With r²SCAN, we obtain for Sc/Ta co-doped orthorhombic Pbcn Hf0.5Zr0.5O2 with 3.12% Sc and 3.12% Ta on the cation sites (zero external stress, random alloy modelled by one Hf15Zr15ScTaO64 SQS) (remark: not checked against measurements) a shortest lattice parameter of the pseudocubic cell of 4.936 Å, an intermediate axis length of the pseudocubic unit cell of 5.224 Å and a largest pseudocubic lattice parameter of 5.730 Å. Calculations on charge-compensated Sc-doped tetragonal Hf0.5Zr0.5O2 (P42/nmc) with Sc on 6.25% of cation sites and vacancies on 1.56% of O sites (εxx = εyy = 0% referred to the polar phase's (111) plane, this phase's own lowest-energy orientation, one SQS realization, Hf15Zr15Sc2O63) with LDA (remark: not checked against measurements) yield a shortest lattice parameter of the pseudocubic cell of 5.014 Å, an intermediate axis length of the pseudocubic unit cell of 5.015 Å and a largest pseudocubic lattice parameter of 5.104 Å.